| formula | symmetry | case | theory | remark | result |
|---|---|---|---|---|---|
| the reaction CHCHCHC* → CCHCHC* + H* on Rh(211) | - | - | harmonic transition-state theory on rev-vdW-DF2 | this method missed its lab check on barriers | log10 of the forward rate constant in s⁻¹ (200 °C) 6.8; log10 of the forward rate constant in s⁻¹ (300 °C) 7.9; log10 of the forward rate constant in s⁻¹ (400 °C) 8.8; log10 of the backward rate constant in s⁻¹ (300 °C, per site at unit coverages) 5.8 |
| HF adsorbed on α-cristobalite SiO2(101) with 4.9 Si-H per nm² | - | not dissociated, surface concentration 0.61E14 cm-2 | r2SCAN+rVV10 | - | deformation energy of the surface 0.05 eV; deformation energy of the adsorbate 0.01 eV; interaction energy of the deformed adsorbate and surface -0.40 eV; nonlocal dispersion term of the adsorption energy -0.07 eV; zero-point energy change on adsorption 0.07 eV; highest harmonic wavenumber of the adsorbate 3750 cm-1 |
| Ti2Ni2In | P4_2/mnm | r2SCAN-optimized geometry | r2SCAN + Boltzmann transport with a constant mean free path | not checked against measurements | transverse orbital magnetoresistance Δρ/ρ (averaged over three axes, with field times mean free path at 100 T nm) 2.1 %; transverse orbital magnetoresistance Δρ/ρ (averaged over three axes, with field times mean free path at 1000 T nm) 34 %; longitudinal orbital magnetoresistance Δρ/ρ (averaged over three axes, with field times mean free path at 100 T nm) 1.4 %; longitudinal orbital magnetoresistance Δρ/ρ (averaged over three axes, with field times mean free path at 1000 T nm) 19 % |
| amorphous InGaZnO4 quenched at 270 K/ps | - | O atom (bonded to 2 In and 1 Ga; 3.84 Å from the defect) at interstitial H (charge -1; as H on metal; nearest metals Ga at 1.6 Å, Zn at 3.0 Å, In at 3.0 Å, Zn at 3.1 Å and Ga at 3.2 Å) | HSE06 on r2SCAN geometries | such values missed their lab check; a learned potential made the glass; usually not the lowest form at this charge; includes a lasting rearrangement of the glass | quadrupole coupling C_Q of ¹⁷O 6.31 MHz |
| pristine (111) face of Cu2O | - | ordered monolayer of the sulfonic acid C8H18O3S (R-SO3H → RSO3* + H*, R = octyl, H* on a surface anion) | optB88-vdW on rev-vdW-DF2 geometries | not checked against measurements; a non-stoichiometric surface may be more stable; a small difference, which magnifies errors; at one density or more, not every molecule is bonded to the surface; at one density or more, protons moved, so the layer isn't quite the equation's product; at one density or more, includes a rearrangement of the surface | reaction energy per added molecule (on going from 3.23 to 4.84 per nm², negative if favourable) -1.6 eV |
| gas-phase dissociative electron attachment e⁻ + Hdmap → CH3CH(CH2)OH⁻ + NMe2 | - | parent molecule: 1-dimethylamino-2-propanol | PBE0-D3(BJ)//ωB97X-D3(BJ) | not checked against measurements | thermochemical threshold energy at 0 K 2.79 eV |
| Er-doped tetragonal (P42/nmc) HfO2 with Er on 12.5% of cation sites and compensating vacancies on 3.12% of O sites | - | stress-free, Hf28Er4O62 SQS supercell, one configuration | DFT (r2SCAN) | the same calculation in r2SCAN+rVV10 missed its lab check; the tetragonal cell is distorted, and is tetragonal only on average | energy relative to the polar Pca21 phase -0.8 meV per formula unit |
| H-decorated •Si≡Si_3 center in the near-interface region of an Al2O3/Si(001) stack | - | top interface Al2O3/Si(001), no. 1, 0.9 Å on the Si side | hybrid DFT (HSE06) | one site in one model | net spin moment (charge state 0) 0.00 μB |
| gaseous SiPh(OMe)3 | - | name: trimethoxy(phenyl)silane | ωB97M-V//ωB97X-D3(BJ) | - | change in the cation's energy on relaxing from the neutral's geometry -0.36 eV |
| gas-phase silylation MoH2Cp2 + Si2H6 → MoH(SiH3)Cp2 + SiH4 | - | - | ωB97X-D3(BJ) | - | Mo-Si distance (new bond in the first product) 2.49 Å; Mo-Si Mayer bond order (new bond in the first product) 0.89; Hirshfeld charge on the Mo in the first product 0.32 e; Si-H distance (new bond in the second product) 1.48 Å; Si-H Mayer bond order (new bond in the second product) 0.96; Hirshfeld charge on the Si in the second product 0.29 e |
| bare (0001)-oriented α-Al2O3 substrate | - | ordered monolayer of the phosphonic acid C2H7O3P (R-PO(OH)2 → RPO3H* + H*, R = ethyl, H* on a surface anion), areal density 2.56 nm⁻², 1-molecule supercell | r2SCAN+rVV10 on rev-vdW-DF2 geometries | this kind of calculation missed its lab check; such changes were mostly too negative; protons moved, so the layer isn't quite the equation's product; includes a rearrangement of the surface | change in work function on coating (the step in the vacuum level, with no band bending) -0.39 eV |
| In-Ga-Zn oxide (amorphous, 10:1:1 metal atomic ratio) | - | In atom (bonded to 5 O and 1 H; to 5 O without the defect; 1.83 Å from the defect) at interstitial H (charge -1; as H on metal; nearest metals In at 1.8 Å, In at 1.8 Å, In at 3.2 Å, In at 3.3 Å and In at 3.5 Å) | HSE06 on r2SCAN geometries | such values missed their lab check, which had only other elements; a learned potential made the glass; usually not the lowest form at this charge; includes a lasting rearrangement of the glass | quadrupole coupling C_Q of ¹¹⁵In -170 MHz |
| reaction Ru(Me-amd)(CO)* → Ru(Me-amd)* + CO* on Ru(10-15) | - | Me-amd: N,N'-dimethylacetamidinate | optB88-vdW//rev-vdW-DF2 | this method puts whole depositions too far uphill | reaction energy (each species adsorbed separately) -0.09 eV |
| β-Si3N4 | - | point defect Sn_Si, q = -2, Sn displaced from the lattice site on relaxation, similar to a vacancy–interstitial complex | DFT (r2SCAN) | - | distance from Sn to N (the nearest N among the neighbors of Sn and of its starting site) 2.12 Å; stretching force constant between Sn and N (the nearest N among the neighbors of Sn and of its starting site) 9.0 eV/Å²; distance from Sn to N (the 2nd to 3rd nearest N among the neighbors of Sn and of its starting site) 2.17 Å; stretching force constant between Sn and N (the 2nd to 3rd nearest N among the neighbors of Sn and of its starting site) 6.8 eV/Å²; distance from Sn to N (the 4th nearest N among the neighbors of Sn and of its starting site) 3.59 Å; stretching force constant between Sn and N (the 4th nearest N among the neighbors of Sn and of its starting site) -0.7 eV/Å² |
| lone Ta atom on a substrate-free pristine 1T-TiS2 single layer | - | - | rev-vdW-DF2 on r2SCAN+rVV10 geometries | not checked against measurements; a trap on the path costs more to leave | barrier to pass through the sheet from where it lands 0.77 eV |
| gaseous neopentane | - | C atom (bonded to 4 C), isolated molecule | r2SCAN ΔSCF on r2SCAN+rVV10 geometries | - | core-level C 1s binding energy (from the vacuum level, calibrated to one measured line) 290.69 eV; core-level C 1s binding-energy shift (relative to C bonded to 4 H in gaseous CH4) -0.15 eV; initial-state part of the C 1s shift (relative to C bonded to 4 H in gaseous CH4) 0.89 eV; final-state (screening) part of the C 1s shift (relative to C bonded to 4 H in gaseous CH4) -1.04 eV |
| Si0.5Ge0.5(100)-(2×1) with one F per dimer atom | - | etch step (*Si)2GeF2 + H(g) → (*Si)GeHF2 + *Si• (H• breaking the Ge-Si back bond, from the Ge side; once the site has reacted with 1 F2), site with one Ge atom initially bonded to two F (1.72, 1.77 Å) and two Si (2.39, 2.40 Å), 1.22 nm² surface cell | RPBE//r2SCAN+rVV10 | not checked against measurements; one random arrangement of the alloy | reaction energy (from the separated reactants to the product) -1.04 eV |
| gaseous Ru(SiH2Cl)Cl(CO)4 | - | - | ωB97X-D3(BJ) | - | dipole moment 3.99 D |
| the reaction SiHCH3* → SiCH3* + H* on Ni-terminated δ-Ni2Si(100) (axes b < a < c) | - | - | r2SCAN+rVV10//rev-vdW-DF2 | not checked against measurements | reaction energy (each species adsorbed separately) 0.06 eV |
| clean TiSi2(001) with the C54 structure | - | MoCl5 adsorbed on a full inhibitor layer of trimethoxy(propyl)silane (bound by Si(nPr)(OMe)3 → SiC5H13O2* + CH3O*; 1.3 per nm²), at a gas pressure of 10 Pa, in a 1.57 nm² simulation cell | transition-state theory on optB88-vdW//r2SCAN+rVV10 | not checked against measurements; the inhibitors move aside, over an unknown barrier; the slab has a lower form; with estimated vibrations | log10 of the equilibrium fractional coverage by the intact molecule, ignoring reactions (400 °C) 0.0 |
| O⁻ + NiBr⁺ ion-pair channel of gas-phase NiOBr under electron impact | - | - | ωB97M-V//ωB97X-D3(BJ) | not checked against measurements; unsure, as CCSD(T) disagrees; a ground state's spin is unsure | thermochemical threshold energy at 0 K 10.67 eV |
| perovskite CaTiO3 with 1 Sc and 1 Ta both substituting for Ti per 8 formula units | - | most stable configuration found, fully relaxed, P1 symmetry, pseudocubic a ≤ b ≤ c | DFT (PBEsol) | the same calculation in PBEsol on the r2SCAN+rVV10 structure missed its lab check | optical permittivity along a 5.74; optical permittivity along b 5.76; optical permittivity along c 5.69 |
| Zr(NMe2)4 adsorbed on bare β-Ga2O3(010) | - | not dissociated, surface concentration 0.73E14 cm-2 | r2SCAN+rVV10 | partly dissociated, with a bond stretched by over 18%; the surface is metastable, as it has a lower form; a bond of the surface opens | net Bader charge on the adsorbate 0.39 e; vacuum level shift on adsorption -1.50 eV |
| gas-phase dissociative electron attachment e⁻ + SiH(vinyl) → Si(vinyl)⁻ + H | - | - | CCSD(T)//ωB97X-D3(BJ) | not checked against measurements | thermochemical threshold energy at 0 K 2.13 eV |
| loss of one F atom from adsorbed SiF2I2 to the surface, forming SiFI2* and F*, on Si-terminated NiSi2(111) | - | - | rev-vdW-DF2 | this method missed its lab check; only an estimate, as no saddle converged | activation barrier from the adsorbed reactant 0.44 eV; energy of the transition state relative to the gas-phase reactant -0.05 eV |
| surface reaction Nb(CH3O)* + H* → Nb* + CH3OH* on the Si-terminated NbSi2(10-12) surface | - | - | r2SCAN+rVV10//rev-vdW-DF2 | this method puts whole depositions too far uphill; the surface itself rearranges | reaction energy (each species adsorbed separately) 1.70 eV |
| bare NiSi(010), in the setting Pnma, whose b is the shortest axis | - | surface Si atom (bonded to 4 Ni and Si, and to O of the adsorbate; 0.1 Å above the adsorbate-free surface's top heavy atom; one of 2 alike) beside intact adsorbed Mo(CO)6, coverage 0.89 per nm² | r2SCAN on r2SCAN+rVV10 geometries | the thin slab distorts; the surface is metastable, as it has a lower form; at best metastable, as a reacted form is lower; a bond of the surface opens | Bader charge of Si (ground state) 1.09 e; Bader charge of Si (with the core hole, counting its charge) 0.41 e; range of the initial-state Si 2p3/2 shifts over the like atoms (highest less lowest) 0.13 eV |
| monoclinic ZrO2(001) film on an amorphous SiO2 substrate | - | mean line of the regular O atoms inside the amorphous SiO2 in a stack | r2SCAN ΔSCF on HSE06 geometries | one small model of the interface; includes this model's interface dipole | core-level O 1s binding energy (from the valence band maximum of monoclinic ZrO2, calibrated to one measured line) 529.97 eV |
| In-Ga-Zn oxide (amorphous, 3:1:2 metal atomic ratio) | - | In atom (bonded to 5 O at 2.09 to 2.24 Å), non-defective cell, melt-quench realization 2 | r2SCAN with semicore states | such values missed their lab check, which had only other elements; a learned potential made the glass | quadrupole coupling C_Q of ¹¹⁵In 217 MHz |
| baddeleyite-type HfO2 | - | point defect C_i, total magnetic moment 1 μB for q = -3 and 0 μB for q = -4, metastable configuration at q = -4 | DD-r2SCAN | one charge is never the lowest (negative U); the same atoms are lower as another defect; the host also self-traps holes; such values missed their lab check | vertical emission energy if radiative (hole capture at charge -4) 3.40 eV; vertical photoionization energy (hole release from charge -3) 6.35 eV |
| Ge–O bond cleavage in GeH2(SiH3)-OH (a cluster model of SiGe) by HF2⁻ in aqueous solution | - | with 3 extra explicit water molecules and 1 M etchant, via an associative route | r2SCAN-D4/SMD//B3LYP-D4 | this method missed its lab check; no saddle was found, so a constrained structure stands in for it | Gibbs energy of the first transition state relative to the separated reactants (Ge-F forms, 25 °C) 46.1 kJ/mol; Gibbs energy of the third transition state relative to the separated reactants (Ge-O breaks, 25 °C) 26.8 kJ/mol |
| bare W(110) | - | reaction [C2H5O]* + Hf(OtBu)4 → OtBu* + [C2H5O]Hf(OtBu)3 (Hf(OtBu)4 = tetrakis(tert-butoxo)hafnium) at a full inhibitor layer of ethanol (bound by EtOH → C2H5O* + ½ H2; 6.7 per nm²), less one molecule per cell,, 1.48 nm² cell, gas at 10 Pa | transition-state theory on rev-vdW-DF2//r2SCAN+rVV10 | not checked against measurements; from a constrained structure, not a true saddle; the reference layer relaxed to a lower form; with estimated vibrations | log10 of the rate constant of the reaction from the adsorbed state in s⁻¹ (250 °C) -37.9 |